DFT results

| Formula | Space group | Case | Functional | Remark | Result |
|---|---|---|---|---|---|
| Cr2GaSe4 | Fd-3m | neutral Ga-on-Se antisite, 28-atom cell, from the pure elements | r2SCAN+rVV10 | doubtful: it includes the strain energy of another functional's geometry | ΔEf 2.33 eV |
| Ca2Pt3NiSi4 | P-4m2 | - | MS0 | - | electronic DOS in a window of about ±0.4 eV centered on the Fermi energy 0.453 states/eV per atom |
| CuPd9Pt2 | P4/mmm | neutral antisite Cu on the Pt sublattice, 48-atom cell, μi = μi(pure element) | r2SCAN+SOC | doubtful: it includes the strain energy of another functional's geometry | ΔEf -0.08 eV |
| Au5Cu6Zn | Immm | - | HISS | - | electronic DOS in a window of about ±0.4 eV centered on the Fermi energy 0.222 states/eV per atom |
| Ga3La3Ge | Imm2 | (010)-oriented surface, 4.4 Å thick film | SevenNet-0 (machine-learned potential) | - | surface energy 0.79 J m⁻² |
| SnPd2Ca | Pmmn | - | optB88-vdW | - | electronic DOS in a window of about ±0.4 eV centered on the Fermi energy 0.425 states/eV per atom |
| Ti2Ir6B | P4/mmm | neutral B vacancy, 36-atom cell | r2SCAN+SOC | - | electronic DOS in a window of about ±0.4 eV centered on the Fermi energy 0.363 states/eV per atom |
| InTlB2O6 | R-3 | - | LDA | doubtful: it includes the strain energy of another functional's geometry | ΔH_mix relative to InBO3 (R-3c) and TlBO3 (R-3c) -2.104 meV/atom |
| Cu4Ti3Si2 | P-62m | neutral Ti vacancy defect, 27-atom cell, μi = μi(pure element) | SevenNet-0 (machine-learned potential) | - | ΔEf 2.40 eV |
| VYO4 | I41/amd | H atom occupying an O lattice site, substituted fraction x = 1/24 | PBEsol | - | substitutional energy 4.80 eV |
| MoN | P31c | Mg atom occupying a Mo lattice site (site 1 of 2), substituted fraction x = 1/24 | r2SCAN | - | electronic DOS in a window of about ±0.4 eV centered on the Fermi energy 0.377 states/eV per atom |
| Nb6Ti2Zr | C2/m | (001)-oriented surface, 14.0 Å thick film | PBEsol | - | electronic DOS in a window of about ±0.2 eV centered on the Fermi energy 1.578 states/eV per atom |
| CaPb4TeSe4 | I4/m | - | PET-OMat-S (machine-learned potential) | - | elastic constant C44 12.94 GPa; maximum zone-centre vibrational frequency of the computational cell 189.7 cm^-1; ΔH_mix relative to CaPb4Te5 (I4/m) and CaPb4Se5 (I4/m) 13.25 meV/atom; Poisson's ratio from the Hill-averaged bulk and shear moduli 0.281; polycrystalline longitudinal sound velocity 3.219 km/s; transverse acoustic velocity vT in polycrystalline form 1.777 km/s |
| Ta5Mo3 | P4/mmm | (110) surface, 4.5 Å film | HSE06 | - | calculated energy band gap 0.00 eV |
| HfSc2Mg | R-3m | neutral antisite Sc on the Hf sublattice, 36-atom supercell | r2SCAN | - | average outward displacement of the defect's nearest neighbors 0.045 angstrom; displacement d_max of the most displaced host atom 0.069 angstrom |
| TaCaSr2O6 | P21/c | La atom occupying a Ca lattice site, substituted fraction x = 1/4 | HSE06 | - | substitutional energy -4.21 eV |